Tm3Ni6Al2 (Im-3m): calculated and measured properties

Lattice constant a
- calculated, DFT-PBE: 8.83 Å
- lab: 8.86 Å (Ce3Ni6Si2 type)